According to PET-OMAD-S (machine-learned potential), w-BN (space group P63mc) (-3% biaxial strain in the (10-10) plane, other dimensions held) has a strain energy per atom of 35.59 meV atom⁻¹ and a half-trace of the in-plane stress tensor (compression negative) of -34.65 GPa.